Q: What does ωB97M-V//ωB97X-D3(BJ) give for gaseous Sc(OEt)3 (name: triethoxoscandium)?
A: The Sc 4s weight in the excess-electron MO of the relaxed anion is 42 %, the Sc 3d weight in the excess-electron MO of the relaxed anion is 26 %, the added-electron orbital character not attributable to occupied free-atom shells (geometry-optimized anion) is 28 % and the rms radius of the anion orbital holding the extra electron after geometry relaxation is 2.5 Å.